Compound & Case & Method & Remark & Result \\
\hline
amorphous Si3N4 surface with 4.3 NH2 nm⁻² and 4.3 NH nm⁻² & reaction [C4H10O3Si]H* + Ru(EtCp)2 → [C4H10O3Si]Ru(EtCp)* + EtCpH (Ru(EtCp)2 = bis(ethylcyclopentadienyl)ruthenium) at a full inhibitor layer of butyltrihydroxysilane (bound by Si(nBu)(OH)3 + NH2* → SiC4H11O3* + NH3; 3.4 per nm²), less one molecule per cell,, 1.16 nm² supercell & ωB97M-V//r²SCAN+rVV10 & not checked against measurements; its edge-sharing tetrahedra may be unusually reactive; one patch of a glass that a learned potential made; the reference layer relaxed to a lower form; the slab has a lower form & transition-state energy (relative to the separated reactants) 1.22 eV; activation barrier (from the adsorbed state) 2.64 eV; reaction energy (from the separated reactants to the adsorbed products) 0.16 eV; reaction energy (from the separated reactants to the separated products) 1.98 eV \\
a-HfO2 slab with 6.7 surface OH per nm² & reaction O-H* + Hf(NEtMe)4 → O-Hf(NEtMe)3* + HNEtMe (Hf(NEtMe)4 = tetrakis(ethylmethylamido)hafnium) at a full inhibitor layer of aniline (bound by aniline + OH* → C6H6N* + H2O; 4.2 per nm²), less one molecule per cell,, 1.19 nm² supercell & r²SCAN+rVV10 & not checked against measurements; a surface atom is drawn up, over an unknown barrier; an unconfirmed saddle; one patch of a glass that a learned potential made & transition-state energy (relative to the separated reactants) 0.30 eV; shift of the transition-state energy by the inhibitor (inhibited less uninhibited surface, each at its best site) 2.46 eV \\
clean Ru(0001) surface & reaction MoO2Br2 → MoOBr2* + O*, 1.01 nm² supercell & optB88-vdW//r²SCAN+rVV10 & r2SCAN+rVV10 missed its lab check on barriers; a higher saddle may lie on the way; a lower path may exist; a structure isn't fully relaxed & transition-state energy (relative to the separated reactants) -2.17 eV \\
bare Cu(111) & reaction Hf(NMe2)4 → Hf(NMe2)3* + NMe2* (Hf(NMe2)4 = tetrakis(dimethylamido)hafnium) at a full inhibitor layer of 1,3-dimethylimidazol-2-ylidene (bound by IMe → C5H7N2* + ½ H2; 3.4 per nm²), 1.48 nm² cell & optB88-vdW//r²SCAN+rVV10 & not checked against measurements; from a constrained structure, not a true saddle; the inhibitors move aside, over an unknown barrier & transition-state energy (relative to the separated reactants) 2.88 eV; activation barrier (from the adsorbed state) 3.82 eV \\
amorphous SiO2 with 4.1 OH per nm² & reaction O-H* + Ru(dmbd)(CO)3 → O-Ru(CO)3(dmbd·H)* (Ru(dmbd)(CO)3 = tricarbonyl(2,3-dimethylbutadiene)ruthenium) at a full inhibitor layer of trimethoxy(propyl)silane (bound by Si(nPr)(OMe)3 + H* → SiC5H13O2* + CH4O; 2.8 per nm²), less one molecule per cell,, 1.45 nm² cell & HSE06-D3(BJ)//r²SCAN+rVV10 & not checked against measurements; an unconfirmed saddle; one patch of a glass that a learned potential made; the slab has a lower form & transition-state energy (relative to the separated reactants) 1.22 eV; activation barrier (from the adsorbed state) 2.15 eV \\
amorphous SiCN:H dielectric whose H atomic fraction is 39% (represented by Si36N22C28H54) & reaction Si-CH3 + H2 → Si-H + CH4 of one molecule with one Si-CH3 bond, attack on Si (linked to 1 H, 3 C) with C leaving (linked to 3 H, 1 Si, at 105°/113°/114° to the breaking bond), for one representative linkage of 1.87 Å & PBE0-D3(BJ) on r²SCAN+rVV10 geometries & barely checked against measurements; the glass is a bond-switching model; other bonds change too; probably about 0.2 eV too low, to judge by coupled cluster on molecules & transition-state energy (relative to the free gas and the empty glass) 2.66 eV; activation barrier (from the molecule's lowest state beside the bond) 2.82 eV \\
clean W(110) surface & reaction MoOF4 → MoF4* + O* at a full inhibitor layer of (dimethylamino)trimethylsilane (bound by SiMe3(NMe2) → SiC5H14N* + ½ H2; 2.0 per nm²), less one molecule per cell,, 1.48 nm² supercell & optB88-vdW//r²SCAN+rVV10 & not checked against measurements; from a constrained structure, not a true saddle; its electronic state is in doubt & transition-state energy (relative to the separated reactants) -4.28 eV; shift of the transition-state energy by the inhibitor (inhibited less uninhibited surface, each at its best site) -0.64 eV \\
amorphous Al2O3 with 7.2 OH per nm² & reaction [C3H7O]* + MoO2Cl2 → Cl* + [C3H7O]MoO2Cl at a full inhibitor layer of isopropanol (bound by iPrOH + OH* → C3H7O* + H2O; 3.6 per nm²), 1.11 nm² cell & ωB97M-V//r²SCAN+rVV10 & not checked against measurements; from a constrained structure, not a true saddle; one patch of a glass that a learned potential made; the constraint may raise the top; the slab has a lower form; the true top may be higher & transition-state energy (relative to the separated reactants) -0.13 eV; activation barrier (from the adsorbed state) 0.54 eV \\
Cu2O(100) with bridging OH at an areal density of 5.6/nm², standing in for copper's native oxide & reaction O-H* + Ru(EtCp)(dmpd) → O-Ru(EtCp)* + Hdmpd (Ru(EtCp)(dmpd) = (2,4-dimethylpentadienyl)(ethylcyclopentadienyl)ruthenium), 1.43 nm² supercell & HSE06-D3(BJ)//r²SCAN+rVV10 & r2SCAN+rVV10 missed its lab check on barriers; the saddle may be that of another motion & transition-state energy (relative to the separated reactants) 0.18 eV \\